First-principles data

Within r2SCAN, cubic Mn₅GaSe₈ (F-43m) (at 300 K) is found to have a frequency at 50% cumulative lattice thermal conductivity for 100 nm grains of 47 1/cm and a frequency at 90% cumulative lattice thermal conductivity for 100 nm grains of 108 1/cm. Within r2SCAN, cubic IrSbTe (P2₁3) (at 600 K) is found to have a frequency at 50% cumulative lattice thermal conductivity for 100 nm grains of 78 1/cm and a frequency at 90% cumulative lattice thermal conductivity for 100 nm grains of 133 1/cm.